DFT results

[r2SCAN] SrSc4 in I4/mmm, No. 139: volume = 29.6 A^3/atom
[r2SCAN] CaIn2F8 in C2/m, No. 12: ΔE(VB1–VB2) = 0.02 eV
[r2SCAN+U] MnRhSnO6 in P42nm: bulk-to-shear modulus ratio = 2.36, speed of longitudinal sound waves = 7.46 km s⁻¹, transverse speed of sound = 3.88 km s⁻¹, average sound speed v_avg = 4.34 km s⁻¹, Debye characteristic temperature = 588 K, amorphous limit of the lattice thermal conductivity = 1.8 W/(m·K)
[r2SCAN] Sm4Ge3S12 in R3c, No. 161: shear elastic modulus = 13.4 GPa, E = 37.2 GPa, Poisson ratio (ν) = 0.39, calculated density = 4.70 g/cc, bulk modulus −V(∂P/∂V) = 57.1 GPa, universal elastic anisotropy (AU) = 4.9; vs observed: density = 4.73 g/cm³ (hexagonal axes, rhombohedral, calculated from X-ray cell)